Computed values

Compound	Space group	Case	Method	Remark	Result
InP	F-43m, #216	substitutional Cu on the In site at a perfect screw dislocation, Burgers vector 1/2⟨110⟩, line along ⟨110⟩, core structure: glide set, reconstructed with a double period, one defect per 16.7 Å of line	HSE06 on r2SCAN geometries	the same calculation in r2SCAN missed its lab check in Si	binding energy to the dislocation (positive = attractive) for a mid-gap Fermi level, charge state 0 at the core and -2 in the bulk 1.71 eV; binding energy to the dislocation in charge state 0 (positive = attractive) 2.20 eV; binding energy to the dislocation in charge state -2 (positive = attractive) 0.27 eV
Nb	Im-3m, #229	O_i at the 71° mixed 1/2⟨111⟩ dislocation, b = 1/2⟨111⟩, line direction ⟨111⟩, slip plane (110), defect spacing of 8.5 Å along the line	r2SCAN on PBEsol geometries	this method missed its lab check in other metals	dislocation binding energy Eb (Eb > 0 means attraction) 0.13 eV
Ta	Im-3m, #229	Ta-site Ag impurity at the screw dislocation (b = 1/2⟨111⟩), slip vector 1/2⟨111⟩, line sense along ⟨111⟩, one defect per 8.5 Å of dislocation length	DFT-PBEsol	the same calculation in r2SCAN missed its lab check; only the best place tried, as it's hardly bound or is repelled	dislocation binding energy Eb (Eb > 0 means attraction) -0.01 eV
GaAs	F-43m, #216	As_Ga antisite at the As core of the Lomer edge dislocation, Burgers vector 1/2⟨110⟩, line along ⟨110⟩, glide plane (001), core structure: 5/7 ring, one defect per 16.0 Å of line	HSE06 on r2SCAN geometries	the same calculation in r2SCAN missed its lab check in Si; the crystal between the cell's cores is strongly sheared	binding energy to the dislocation (positive = attractive) at a Fermi level 0.28 eV above the VBM 0.26 eV; binding energy to the dislocation (positive = attractive) at a Fermi level 0.69 eV above the VBM 0.89 eV
Si	Fd-3m	interstitial Zr at the 90° Shockley partial, Burgers vector 1/6⟨112⟩, line along ⟨110⟩, glide plane (111), core structure: glide set, with the double-period reconstruction, one defect per 15.4 Å of line	DFT (r2SCAN)	this method missed its lab check	binding energy to the dislocation in charge state +1 (positive = attractive) 0.96 eV; binding energy to the dislocation in charge state 0 (positive = attractive) 1.23 eV
GaN	P63mc, #186	beryllium on the gallium sublattice at a threading mixed dislocation with b = 1/3⟨11-23⟩, slip vector 1/3⟨11-23⟩, slip plane (1-100), line sense [0001], minimum-energy core found, single defect in a cell 10.4 Å long along the line	HSE06 on r2SCAN geometries	the same calculation in r2SCAN missed its lab check in Si; may not be converged with the cell's size	binding energy to the dislocation in charge state -1 (positive = attractive) 1.67 eV
Ge	Fd-3m, #227	Fe_Ge at a Lomer edge dislocation, Burgers vector 1/2⟨110⟩, line along ⟨110⟩, glide plane (001), core structure: 5/7 ring, one defect per 16.1 Å of line	DFT (r2SCAN)	this method missed its lab check in Si; may be much too strong, as the cell's other dislocations add to the shear; the clean dislocation would itself be charged; the crystal between the cell's cores is strongly sheared	binding energy to the dislocation, positive if they attract, Fermi level 12% of the way up the gap, charge -2 at the core and -1 in the bulk 0.65 eV
SiC	F-43m, #216	Si-site B at the 30° C-core Shockley partial, Burgers vector 1/6⟨112⟩, line along ⟨110⟩, glide plane (111), core structure: glide set, with its core atoms paired along the line, one defect per 12.3 Å of line	HSE06 on r2SCAN geometries	the same calculation in r2SCAN missed its lab check in Si	binding energy to the dislocation (positive = attractive) at a Fermi level 0.53 eV above the VBM 0.89 eV; binding energy to the dislocation (positive = attractive) at a Fermi level 2.23 eV above the VBM 0.34 eV